Simulation summary

At the MACE-MPA-0 (machine-learned potential) level, Sr$_2$Au$_3$Ga$_6$ in P$\bar{6}$2m shows an elastic tensor component C$_{44}$ of 19.57 GPa, a Poisson's ratio (Voigt–Reuss–Hill average) of 0.332, a longitudinal sound speed in the polycrystalline material of 3.213 km/s, a polycrystalline transverse sound velocity of 1.611 km/s and an elastic Debye temperature θ$_D$ of 191.7 K.
At the r2SCAN level, Ti on the Te site (4-fold site) in Ga$_2$Te$_5$ in I4/m (substituted fraction x = 1/40) shows a net spin magnetisation per cell of 2 Bohr magnetons and a largest single-site spin moment (m$_{max}$) of 1.730 Bohr magnetons.
According to HSE12, a sheet of InGaSe3 in P21/m (4 layers) has a theoretical E$_{gap}$ of 2.1 eV.
According to r²SCAN+rVV10, BaTaRhO$_6$ in P312 has a largest single-site spin moment (m$_{max}$) of 1.002 Bohr magnetons.
At the rVV10 level, a HgSbTeI(010) slab in Cm (6.4 Å thick film) shows a CBM depth below vacuum of 4.1 eV.
According to PBEsol, a Ba$_3$Rh(110) slab in Cmcm (12.2 Å thick film) has a specific surface energy of 0.5 J m-2.
At the PBEsol+DMFT level, a neutral Ni vacancy in Y2CoNiB2N2 in P-4m2 (32-atom cell) shows a largest long-lived d-shell local moment in the paramagnetic state of 0.130 Bohr magnetons and a largest unscreened (instantaneous) d-shell local moment of 1.429 Bohr magnetons.
According to LDA, the neutral H interstitial in Ti$_6$CoGa$_2$ in P$\bar{6}$2m (27-atom host supercell, chemical potentials taken from the elemental phases) (remark: doubtful: it includes the strain energy of another functional's geometry) has a formation energy E$_f$ of -1.0 eV.
According to HSE06, a neutral Ga self-interstitial in CaAu$_6$Ga$_2$ in P$\bar{3}$1m (supercell of 27 atoms) has a mean density of states in a window of roughly ±0.4 eV centred on E$_F$ of 0.248 states/eV per atom.
At the HSE06 level, BaAg$_2$Bi$_2$ in P4/nmm shows a mean density of states in a window of roughly ±0.2 eV centred on E$_F$ of 0.277 states/eV per atom.
According to r2SCAN, TiPtSO$_3$ in Cm has a formation energy of -1.5 eV/atom.
According to HISS, the neutral H interstitial in Ni in R$\bar{3}$m (supercell of 27 atoms) (remark: doubtful: the run may have ended in a false, metastable or unconverged electronic or spin state) has a mean density of states in a window of roughly ±0.4 eV centred on E$_F$ of 0.155 states/eV per atom, a spin polarization near the Fermi level of 7.67 %, a net spin magnetisation per cell of 23.83 Bohr magnetons and a largest single-site spin moment (m$_{max}$) of 1.117 Bohr magnetons.
According to r2SCAN, the (11-20) surface of Pb3Sn2Se4Te in R3m (6.5 Å film) has a specific surface energy of 0.4 J m-2.
According to HSE06, Ag on the Al site (site 1 of 2) in D022 NbAl$_3$ (substituted fraction x = 1/27) has a ΔE$_{sub}$ of 1.8 eV.
According to MACE-MPA-0 (machine-learned potential), ScRuCoP2 in I-4m2 has a formation energy of -0.9 eV/atom.
According to WC, a neutral Fe-on-Al antisite defect in Li$_2$FeAlO$_4$ in Pmn2$_1$ (32-atom host supercell, chemical potentials taken from the elemental phases) (remark: doubtful: it includes the strain energy of another functional's geometry) has a formation energy E$_f$ of 5.0 eV.